DFT results

We ran DFT (PBE) on Ba₂BiScO₆ (space group Fm-3m) and found that its ρ is 6.86 g cm⁻³, its energy above the convex hull of competing phases is -68 meV per atom and its cohesion energy is 5.32 eV atom⁻¹. When TlBe₂(BO₃)F₂ (space group R32) is calculated with hybrid DFT (HSE06), the theoretical smallest direct band-gap energy Eg,dir is 6.48 eV.